{"formula": "(1 1 3) α-mercuric iodide surface", "case": "I termination above Hg", "xc": "r2SCAN+rVV10", "surface energy [J/m2]": 0.22}
{"formula": "(1 1 0) gamma-cobalt metavanadate surface", "case": "O termination above a half layer of O, O, V and V₂O₂", "xc": "r2SCAN+U", "surface energy [J/m2]": 0.51}
{"formula": "(0 2 1) orthorhombic AgCsBr₂ surface", "sg": "Cmcm", "case": "Br termination above Ag", "xc": "r2SCAN+rVV10", "surface energy [J/m2]": 0.38}
{"formula": "orthorhombic Ta₂C (tantalum hemicarbide)", "sg": "Pnma", "case": "(1 0 1) surface, Ta termination above Ta and Ta", "xc": "r2SCAN", "surface energy [J/m2]": 3.38}
{"formula": "Y5Si4", "sg": "Pnma", "case": "(010) surface, ending in Si over Y", "xc": "r2SCAN", "surface energy [J/m2]": 1.13}
{"formula": "(1 0 0) tetragonal FeSb₂O₆ surface", "sg": "P4₂/mnm", "case": "3 O termination above FeSb₂", "xc": "r2SCAN", "surface energy [J/m2]": 1.28}
{"formula": "(1 1 1) B2 CoTi surface", "case": "a half layer of Ti termination above Co", "xc": "r2SCAN", "surface energy [J/m2]": 2.77}
{"formula": "(0 0 1) monoclinic RuLa₃Si₃ surface", "sg": "C2/m", "case": "LaSi termination above La", "xc": "r2SCAN", "surface energy [J/m2]": 0.86}
{"formula": "In2AlN3", "sg": "Cmc21", "case": "(100) surface, ending in In over N", "xc": "r2SCAN", "surface energy [J/m2]": 1.70}
{"formula": "(101̄1) hexagonal Bi₂Zn₂Ba₂O surface", "sg": "P6₃/mmc", "case": "a half layer of Ba termination above Bi", "xc": "r2SCAN+rVV10", "surface energy [J/m2]": 0.97}
{"formula": "LiEuSb", "sg": "Pnma", "case": "(100) surface, ending in half a plane of Eu over Li", "xc": "r2SCAN+rVV10", "surface energy [J/m2]": 0.97}
{"formula": "tetragonal Gd₂Mo₃O₁₂ (gadolinium molybdate)", "sg": "P4̄2₁m", "case": "(0 0 1) surface, O termination above Mo", "xc": "r2SCAN", "surface energy [J/m2]": 0.57}
{"formula": "(0001) 1T-tin diselenide surface", "sg": "P3̄m1", "case": "Se termination above Sn", "xc": "r2SCAN+rVV10", "surface energy [J/m2]": 0.14}
{"formula": "(0 1 0) orthorhombic CoCl₂·H₂O surface", "sg": "Pna2₁", "case": "H termination above O", "xc": "r2SCAN+U+rVV10", "surface energy [J/m2]": 0.21}
{"formula": "(0 0 1) tetragonal MoRh₂O₆ surface", "sg": "P4₂/mnm", "case": "Rh termination above 2 O", "xc": "r2SCAN", "surface energy [J/m2]": 1.60}
{"formula": "(3 0 1̄) monoclinic Zn₂Cd₂TeSe₃ surface", "sg": "C2", "case": "Zn2Cd2TeSe3 termination above Zn2Cd2TeSe3", "xc": "r2SCAN+rVV10", "surface energy [J/m2]": 0.47}
{"formula": "orthorhombic CoAsS (cobalt sulfarsenide)", "sg": "Pca2₁", "case": "(0 1 0) surface, S termination above Co", "xc": "r2SCAN", "surface energy [J/m2]": 0.96}
{"formula": "(1 1 1) cubic HgEu surface", "sg": "Pm3̄m", "case": "a half layer of Hg termination above Eu", "xc": "r2SCAN", "surface energy [J/m2]": 0.75}
{"formula": "Sc5AsS4", "sg": "Immm", "case": "(001) surface, ending in half a plane of ScAs over ScS", "xc": "r2SCAN", "surface energy [J/m2]": 1.01}
{"formula": "(1 1̄ 1) triclinic C₁₆H₁₂NiO₁₂ surface", "sg": "P1̄", "case": "H₂O (out of H₂O₂) termination above a half layer of H, O (out of H₂O₂) and H₂O", "xc": "r2SCAN+rVV10", "surface energy [J/m2]": 0.21}
{"formula": "(101̄4) rhombohedral RuMgLa₂O₆ surface", "sg": "R3̄", "case": "2 O termination above La₂MgRuO₂", "xc": "r2SCAN", "surface energy [J/m2]": 1.31}
{"formula": "hexagonal Gd2O3", "sg": "P-3m1", "case": "(10-11) surface, ending in half a plane of O over Gd", "xc": "r2SCAN", "surface energy [J/m2]": 1.25}
{"formula": "(0 1 0) orthorhombic PtRb₂S₂ surface", "sg": "Immm", "case": "S termination above Rb₂Pt", "xc": "r2SCAN+rVV10", "surface energy [J/m2]": 0.67}
{"formula": "(0 0 1) tetragonal InPd₅As surface", "sg": "P4/mmm", "case": "a half layer of As termination above 2 Pd", "xc": "r2SCAN", "surface energy [J/m2]": 1.50}
{"formula": "(101̄1) rhombohedral Nb₃TiO₆ surface", "sg": "R3̄", "case": "O termination above O and Nb", "xc": "r2SCAN+U", "surface energy [J/m2]": 0.93}
{"formula": "(1 1 1) cubic AlY₃N surface", "sg": "Pm3̄m", "case": "a half layer of N termination above Y₃Al", "xc": "r2SCAN", "surface energy [J/m2]": 1.56}
{"formula": "(0 0 1) monoclinic Li₂SeO₄·H₂O surface", "sg": "P2₁", "case": "H termination above O", "xc": "r2SCAN", "surface energy [J/m2]": 0.30}
{"formula": "monoclinic Lu₂Si₂O₇ (lutetium pyrosilicate)", "sg": "P2₁/c", "case": "(0 1 0) surface, O termination above O and Lu", "xc": "r2SCAN", "surface energy [J/m2]": 1.24}
{"formula": "tetragonal HfSiTe (hafnium silicon telluride)", "sg": "P4/nmm", "case": "(0 0 1) surface, Te termination above Hf", "xc": "r2SCAN+rVV10", "surface energy [J/m2]": 0.23}
{"formula": "Al2O3", "sg": "Pbcn", "case": "(100) surface, ending in O over Al", "xc": "r2SCAN", "surface energy [J/m2]": 1.59, "measured": "Al2O3 (phase not stated): mean surface energy 0.905 J/m² (polycrystal)"}
{"formula": "MgCdTe2", "sg": "P-4m2", "case": "(112) surface, ending in MgCdTe2 over MgCdTe2", "xc": "r2SCAN+rVV10", "surface energy [J/m2]": 0.42}
{"formula": "(011̄1) trigonal MgSr₂H₆ surface", "sg": "P3̄m1", "case": "2 H termination above H", "xc": "r2SCAN", "surface energy [J/m2]": 0.53}